Calculated properties

At the DFT-HSE06 level, In2TeSe2 (space group R3m, No. 160) shows a calculated least direct gap of 0.33 eV and a calculated band gap with spin-orbit coupling of 0.00 eV.
At the DFT-HSE06 level, Gd3MgHO5 (space group Cmc21) shows a calculated least direct gap of 5.00 eV and a calculated band gap with spin-orbit coupling of 4.98 eV.
According to DFT-HSE06, Ca2Bi2Mg2O9 (space group P-3c1) has a calculated least direct gap of 3.31 eV.
According to DFT-HSE06, Sr4Ni3O10 (space group Cmce, No. 64) has a calculated least direct gap of 2.15 eV.